DFT results

[DFT (PBE)] TaZrN2 [P3m1], at 1.5 GPa: ΔV/V = -0.782 %
[DFT-LDA] MgPbS2 [R3m], at a pressure of 6 GPa: ΔV/V = -10.68 %
[DFT (PBE)] CoGa5Y [P4/mmm], at a pressure of 6 GPa: ΔV/V = -5.895 %
[DFT (PBE)] CNb2 [P-3m1], at a pressure of 6 GPa: ΔV/V = -2.541 %
[DFT (PBE)] HfSi [P63/mmc], at 4.5 GPa: ΔV/V = -3.768 %
[DFT (PBEsol)] Nb5C2N3 [R-3m], at 2 GPa: ΔV/V = -0.613 %
[DFT (PBEsol)] Ba3O9Ti2Zr [P4mm], at a pressure of 10 GPa: ΔV/V = -5.204 %
[DFT (PBEsol)] Pb2HfTiO6 [P4/mmm], at 5 GPa: ΔV/V = -2.542 %
[DFT (r2SCAN)] D023 Al3Zr, at a pressure of 15 GPa: ΔV/V = -10.36 %
[DFT (PBEsol)] BiNbO6Sr2 [I4/m], at a pressure of 7.5 GPa: ΔV/V = -5.039 %
[DFT (PBEsol)] AlGaP2 [R3m], at a pressure of 3 GPa: ΔV/V = -3.207 %
[DFT (PBEsol)] AgBiO2 [P4mm], at a pressure of 6 GPa: ΔV/V = -7.804 %
[DFT (PBE)] CCo3Fe3Ga2 [P4mm], at a pressure of 1.5 GPa: ΔV/V = -0.826 %
[DFT (PBE)] PdNi3Si2 [P-3m1], at 1.5 GPa: ΔV/V = -0.806 %
[DFT (PBE)] Cd3HgTe6Zn2 [P3m1], at a pressure of 1.5 GPa: ΔV/V = -3.631 %
[DFT (PBEsol)] Ga2AsSb [P-4m2], at 2 GPa: ΔV/V = -3.102 %
[DFT (r2SCAN)] Hf2MoN4Zr [P4mm], at a pressure of 4 GPa: ΔV/V = -1.474 %
[DFT (PBEsol)] berlinite (AlO4P) [P3121], at a pressure of 10 GPa: ΔV/V = -18.92 %
[DFT (PBEsol)] CsPbI2Br [P4/mmm], at 4 GPa: ΔV/V = -13.92 %
[DFT (PBEsol)] C3Ge2Si5 [R3m], at a pressure of 5 GPa: ΔV/V = -3.647 %
[r²SCAN+rVV10] Sn2SiC [R3m], at 6 GPa: ΔV/V = -6.965 %
[DFT (PBEsol)] O6Pb2SnTi [P4mm], at a pressure of 12 GPa: ΔV/V = -6.836 %
[DFT (PBE)] tetragonal MgO6Sr2W, at a pressure of 5 GPa: ΔV/V = -3.479 %
[DFT (PBEsol)] S2SeZn3 [P3m1], at a pressure of 3 GPa: ΔV/V = -3.668 %
[DFT (r2SCAN)] N8Nb4Ta3Zr [P3m1], at a pressure of 12 GPa: ΔV/V = -3.311 %
[DFT-LDA] Cd3SeTe2 [P3m1], at a pressure of 1.5 GPa: ΔV/V = -2.800 %
[DFT (PBEsol)] BiKO6Ti2 [P4/mmm], at a pressure of 2.5 GPa: ΔV/V = -1.279 %
[DFT (PBEsol)] InRbS2 [I-42d], at a pressure of 3 GPa: ΔV/V = -10.88 %
[DFT (PBEsol)] Fe4Sb2Zr3 [P-62m], at a pressure of 6 GPa: ΔV/V = -3.476 %
[DFT (PBE)] C2NbTi [P4/mmm], at a pressure of 4.5 GPa: ΔV/V = -1.558 %
[DFT (PBE)] AlGa [P4/mmm], at 8 GPa: ΔV/V = -9.423 %
[DFT (PBE)] Br3Cl3Cs2Ge2 [P-4m2], at a pressure of 0.5 GPa: ΔV/V = -1.896 %